Calculated properties

crystal & symmetry & system & method & result \\
\hline
sodalite-type Mg$_{4}$P$_{6}$N$_{12}$S & - & point defect V$_{N}$ & DD-RSH-CAM & (2−/−) thermodynamic transition level above the valence band edge 7.24 eV; (2−/−) thermodynamic transition level below the conduction band edge 0.33 eV \\
Al$_{3}$AgAs$_{2}$Se$_{2}$ & P$\bar{4}$m2 & point defect Sr$_{Ag}$ & hybrid DFT (HSE06) & (0/+) thermodynamic transition level above the valence band edge 2.03 eV; donor ionization energy (0/+) 0.03 eV \\